Simulation summary

r²SCAN gives an In atom (bonded to 6 O at 2.06 to 2.38 Å) in amorphous In-Ga-Zn oxide (In:Ga:Zn = 2:1:3) (defect-free, quenched sample 2) (remark: such values missed their lab check, which had only other elements; a learned potential made the glass; the sign means little, as η is near 1) a ¹¹⁵In C_Q of -291 MHz and a quadrupole asymmetry parameter η of 0.97.
rev-vdW-DF2 gives Si-terminated C49-TiSi2(021) (unit cell with a < c < b) with an adsorbed layer of CH3O (1.36 nm² cell) (remark: the surface itself rearranges; at best metastable in rev-vdW-DF2) a WF at 11.8 per nm² of 2.30 eV and a mean net charge per adsorbate from Bader analysis, coverage 11.8 per nm² of -0.83 e.
r²SCAN+rVV10 gives the band of the O-H stretch of weakly hydrogen-bonded OH bonded to Si (one mode per cell) on OH-terminated amorphous SiO2 (4.1 OH nm⁻²) (1.5 nm² cell) (remark: not checked against measurements; one small patch, and a learned potential made the glass) an IR intensity per cell from the dynamic dipole normal to the surface of 6.9 km/mol.
PBE0-D3(BJ)/SMD//B3LYP-D4 predicts that the aqueous cleavage of the Hf-O bond of Hf(OH)3-OZr(OH)3 (a cluster model of doped or mixed HfO2) by HF2⁻ (3 further explicit waters, etchant at 1 mol/L, a path on which the metal first binds the new group) (remark: this method missed its lab check; the change with temperature is unreliable; the metal has fewer neighbors than in many solids, so may react far more easily than its film; the metal may hold too few waters; ωB97M-V's barriers on metals are below measured ones; forms with a further bridge, which can be much lower, were left out) has a log10 k (Eyring, per bond, k in s⁻¹, 80 °C, 1 M etchant) of 4.8.
PBE0-D3(BJ)/SMD//B3LYP-D4 with no outer waters and a literature proton hydration energy predicts that the aqueous half-reaction [Cu(C7H3NO4)(H2O)2] + e⁻ ⇌ [Cu(C7H3NO4)(H2O)]⁻ + H2O (ligand, in any protonation state: dipicolinate) (remark: the same calculation in ωB97M-V/SMD missed its lab check; the method's mean absolute error on like measurements is 0.38 V) has an E° vs SHE of -0.19 V.
PBEsol on r²SCAN+rVV10 geometries gives a free-standing (112) film of 8 cation layers cut from tetragonal (P42/nmc) ZrO2 (indexed on a 3.6 × 3.6 × 5.2 Å cell, with 3 HCl taken up on each face per 37 Å² cell) (remark: not checked against measurements; it may have no barrier to the lower form; sensitive to the arrangement of H; only metastable) a magnitude of the vacuum-level step across the film of 0.00 eV.
PBEsol ΔSCF on r²SCAN+rVV10 geometries predicts that an F atom (in F5W; bonded to W, and to Mo of the surface; one of 4 alike) of the adsorbed product of the step WF6 → WF5* + F* on bare Mo(110) (coverage 0.89 per nm²) (remark: its lab check passed, but had no case like this; the product may have lower forms) has an E_B(F 1s) (E_F = 0, calibrated to one experimental line) of 684.75 eV.
rev-vdW-DF2 gives the reaction SiHCl3* → SiCl3* + H* on Co(0001) (remark: this method missed its lab check; the path may rise further; it probably has a faster way to split; only an estimate, as no saddle converged; further bonds break past the saddle) a reaction barrier measured from the adsorbed reactant of 0.36 eV and a saddle-point energy with respect to the gaseous reactant of -0.05 eV.
LC-ωPBE-D3(BJ)/SMD//B3LYP-D4 predicts that NH2O⁻ attack on Si(OH)3-OH in aqueous solution with Si–O bond cleavage (3 further explicit waters, etchant at 1 mol/L, associative path) (remark: this method missed its lab check) has an activation free energy at 25 °C (largest rise from the reactants or any earlier minimum) of 78.5 kJ/mol and a log10 k (Eyring, per bond, k in s⁻¹, 25 °C, 1 M etchant) of -1.0.
r²SCAN on r²SCAN+rVV10 geometries gives a Cl atom (bonded to W, and to Ru of the surface; Cl-W 2.42 Å, Cl-surface Ru 2.44 Å) of intact adsorbed WOCl4 on RuAl(110) (clean surface) (coverage 1.00 per nm²) (remark: at best metastable, as a reacted form is lower) a Bader effective charge of chlorine in the ground state of -0.53 e, a final-state Bader charge of Cl, including the core-hole charge of -0.03 e and a change in adsorbate Bader electron population from the ground state to the core-hole state (overestimates electron transfer) of 0.69.
r²SCAN+rVV10 on rev-vdW-DF2 geometries gives an ordered monolayer of the phosphonic acid C11H25O3P (R-PO(OH)2 → RPO3H* + ½ H2, R = undecyl) on pristine (100) facet of Cu (3.94 molecules per nm², 1 per cell) (remark: this kind of calculation missed its lab check; such changes were mostly too negative) a ΔΦ of -1.35 eV.
HSE gives H_i near the o-HfO2(100)/a-SiO2 interface (0.8 Å into the amorphous SiO2 from interface 2, bonded to 1 O at charge +1, bonded to 2 Hf at charge -1) (remark: one site in one model; one charge is only metastable; the H stays a proton, with its electrons on the stack's own atoms; this method missed its lab check) an E_t − E_V (+1/0, o-HfO2) of 6.30 eV, a transition level below conduction band of orthorhombic HfO2 (+1/0) of -0.27 eV, a trap energy E_T − E_V for the +1/0 transition, with respect to the a-SiO2 valence band of 6.73 eV and an E_c − E(+1/0), amorphous SiO2 of 0.74 eV.
harmonic transition-state theory on optB88-vdW//rev-vdW-DF2 predicts that the elementary step SiI3N(CH3)2* + * → SiI2N(CH3)2* + I* on TaSi2(10-12) with Si termination (remark: the same calculation in rev-vdW-DF2 missed its lab check on barriers) has a log10 k_f(200 °C) in s⁻¹ of 10.6, a log10 k_f(300 °C) in s⁻¹ of 10.8, a log10 k_f(400 °C) in s⁻¹ of 11.0 and a log10 of the reactive sticking probability at 300 °C of -0.2.
transition-state theory on r²SCAN+rVV10 predicts that the reaction O-H* + Ru(EtCp)2 → O-Ru(EtCp)* + EtCpH (Ru(EtCp)2 = bis(ethylcyclopentadienyl)ruthenium) at a full inhibitor layer of bis(dimethylamino)dimethylsilane (bound by SiMe2(NMe2)2 + H* → SiC4H12N* + C2H7N; 2.0 per nm²) on β-Si3N4(0001) with 6.0 OH and 6.0 NH per nm² (1.50 nm² cell, gas at 10 Pa) (remark: not checked against measurements; from a constrained structure, not a true saddle; the final products' energy is unknown; the slab has a lower form; with estimated vibrations) has a log10 of the site-normalised net rate (s⁻¹) at 150 °C, parallel reactions not considered of -43.9, a log10 of the site-normalised net rate (s⁻¹) at 250 °C, parallel reactions not considered of -35.7 and a log10 of the site-normalised net rate (s⁻¹) at 350 °C, parallel reactions not considered of -30.2.
ωB97M-V//ωB97X-D3(BJ) predicts that gaseous Sn(tBu)⁺ (cation of: (tert-butyl)tin) has a spin multiplicity of the lowest electronic state of 1.
HSE06 on r²SCAN geometries predicts that an In atom (neighbours O at 2.10, 2.27, 2.35 and 2.48 Å; nearest metal Zn at 3.13 Å; 1.5 Å from the defect) with the most spin in its sphere at an O vacancy (charge +1; the missing O was bonded to 1 In, 1 Ga and 1 Zn; nearest metals In at 1.5 Å, Zn at 2.1 Å, Zn at 2.8 Å, Ga at 3.2 Å and Ga at 3.4 Å) in amorphous In-Ga-Zn oxide (In:Ga:Zn = 4:2:3) (remark: a learned potential made the glass; this form is never the stable one in HSE06) has a site-projected s spin magnetisation (PAW sphere) of 0.210 electrons, a spin-up minus spin-down p occupancy of the atom's PAW sphere of 0.067 electrons and a local d spin magnetization in the PAW sphere of 0.000 electrons.
ωB97X-D3(BJ) gives gaseous Zr(CH2tBu)Cl3⁺ (doublet, rearranged, cation of: trichloro(neopentyl)zirconium) a zero-point energy E_ZP of 4.136 eV.
a collision-limit estimate on ωB97M-V//PBE0-D3(BJ) with Lindemann falloff predicts that the gas-phase reaction Zn(C2H5)(dmap) → Zn(C2H5) + dmap (dmap: 1-dimethylamino-2-propoxide) (remark: not checked against measurements) has a lg(k_upper / s⁻¹) at 300 °C, 100 Pa of N2 of -16.6.
r²SCAN predicts that an In atom (neighbours O at 2.10, 2.12, 2.12 and 2.18 Å; H at 1.75 Å; nearest metal In at 3.22 Å; 1.75 Å from the defect) at interstitial H (charge -1; as H on metal; nearest metals In at 1.8 Å, In at 1.9 Å, Zn at 2.9 Å, In at 3.0 Å and Zn at 3.4 Å) in In-Zn-O in the amorphous phase (In:Zn at. ratio 2:1) (remark: not checked against measurements; a learned potential made the glass; usually not the lowest form at this charge; without the cell's charged background, about 0.2 eV higher per unit of positive charge; with the core hole its sign may differ) has an initial-state In 1s core-level shift (CLS) from the mean In binding energy in the defect-free film of -0.01 eV and an initial-state chemical shift of the In 1s XPS binding energy from the same atom's defect-free value of -0.12 eV.
r²SCAN predicts that wurtzite GaN with 18.8% Be on the cation sublattice compensated by V_N on 6.25% of N sites (stress-free, one quasi-random Ga39Be9N45 cell, lowest unconstrained path found for polarization reversal in 48 formula units) (remark: not checked against measurements) has a polarization switching barrier of 95.7 meV per formula unit.
HSE predicts that a complex of interstitial C and a H interstitial in C (No. 227) (in its lowest form at each charge) has a (0/1-) level relative to the valence band maximum of 4.24 eV, a pressure dependence of the (0/-1) level above E_V, d(E_T − E_V)/dP of 2 meV/GPa and a pressure coefficient of E_C − ε(0/-1) of 4 meV/GPa.
rev-vdW-DF2 gives CCN* → CN* + C* on the Al-terminated θ-CuAl2 (001) surface (remark: not checked against measurements; the surface itself rearranges) a Δ_rE for separately adsorbed species of 0.94 eV.
HSE predicts that an O vacancy near the interface in HfO2/SiO2/Si(110) (1.6 Å into the amorphous SiO2 from interface 2, the first interface of SiO2 with HfO2, at a site bonded to 2 Si) (remark: one site in one model) has a total spin magnetization in charge state 0 of 0.00 Bohr magnetons and a smallest Si-Si interatomic distance across the vacant site (charge state 0) of 2.36 Å.
r²SCAN+rVV10 gives tetragonal (P42/nmc) ZrO2 with Ca on 3.12% of the cation sites and Mo on 3.12% of the cation sites (stress-free, one quasi-random Zr30CaMoO64 cell) a volume/cation of 33.74 Å³.
rev-vdW-DF2 with HSE06 band edges gives substitutional Cl on the O site in corundum-type Ga2O3 (with the pure elements as reservoirs) (remark: not converged with the cell's size; not checked against measurements) a formation energy for E_F in the middle of the band gap of 3.11 eV and a q minimizing the formation energy E_f(q) at E_F = E_g/2 above the VBM of 1 e.
r²SCAN+rVV10 predicts that the reaction O-H* + MoO2Cl2 → O-MoO2Cl* + HCl at a full inhibitor layer of butylphosphonic acid (bound by BuPO3H2 + OH* → PC4H10O3* + H2O; 5.4 per nm²), less one molecule per cell, on a-Al2O3 with a surface OH coverage of 7.2 per nm² (1.11 nm² cell) (remark: not checked against measurements; a higher saddle may lie on the way; one patch of a glass that a learned potential made; the reference layer relaxed to a lower form; the slab has a lower form) has a transition-state energy referenced to the reactants at infinite separation of -0.27 eV and an activation energy from the adsorbed state of 0.94 eV.
r²SCAN predicts that a Ga atom (neighbours O at 1.85, 1.86, 1.93 and 2.24 Å; H at 1.69 Å; nearest metal In at 3.08 Å; 1.69 Å from the defect) at an O vacancy holding one H (charge +1; as H on metal; the missing O was bonded to 2 In and 2 Ga; nearest metals Ga at 1.8 Å, Ga at 2.0 Å, In at 2.3 Å, In at 2.4 Å and Ga at 3.4 Å) in amorphous In-Ga-Zn oxide (In:Ga:Zn = 4:1:1) (remark: such values missed their lab check; a learned potential made the glass) has a quadrupole interaction constant C_Q of the ⁷¹Ga nucleus of -21.6 MHz and a quadrupole asymmetry parameter η of 0.43.
HSE gives a vacancy of Zr in HfZrO4 (Pc) (polar orthorhombic phase, Hf and Zr in alternate (001) planes, charge -3, spin 1/2, about C1 symmetry) (remark: this charge is never the stable one) a net unpaired spin on all hafnium atoms combined of 0.00 electrons, a net unpaired spin on all oxygen atoms combined of 1.02 electrons and a net unpaired spin on all zirconium atoms combined of -0.02 electrons.
r²SCAN+rVV10 predicts that an unsupported (210) nanosheet of 9 cation layers taken from cubic rock-salt MgO (Fm-3m) (bare) (remark: not checked against measurements) has a ⟨d_M–O⟩ for surface μ_4-O of 2.06 Å, a mean Bader charge q_B of μ_4-O at the surface of -1.66 e, a ⟨d_M–O⟩ for surface μ_5-O of 2.04 Å and a mean Bader charge q_B of μ_5-O at the surface of -1.66 e.
r²SCAN+rVV10 predicts that an O atom (bonded to Ru) of intact adsorbed RuO4 on pristine iridium (111) substrate (coverage 0.98 per nm²) (remark: at best metastable, as a reacted form is lower) has a bond distance R(O–Ru) of 1.67 Å and a height relative to the topmost heavy atom of the surface before adsorption of 3.7 Å.
r²SCAN+rVV10 predicts that an adatom of Sn on free-standing monolayer 2H-WSe2 has a stable defect charge q (E_F = midgap) of 0.00 e.
PBEsol on rescaled r²SCAN geometries predicts that a free-standing 4.12 nm thick (0001) film of WC (P-6m2) (29 atomic layers, both faces W-terminated, 300 K, current along [1-100]) (remark: not checked against measurements) has a G_ball/W of 17.8 G₀/nm, a specific ballistic conductance G_b/A of 0.336 ×10¹⁵ S/m², an area-normalized ballistic conductance relative to bulk of 1.11 and a bulk-normalized conductivity (CRTA, same τ as bulk) of 1.09.